First-principles data

crystal  case  functional  remark  binding energy (positive if bound) relative to interstitial F 4.9 Å into the GaN (Fermi level at the CBM of GaN) [eV]
an N dangling bond (backed by three Ga) with added F near the interface of SiO2 on the polar faces of GaN  1.1 Å into the GaN from interface 2, the N face, (000-1), of GaN against SiO2  r²SCAN  one site in one model; the site was built around H, so may be tight; a lower structure may be missing; the passivant doesn't stay bonded at the defect; the defect moves or rebonds away from this site; not checked against measurements  0.74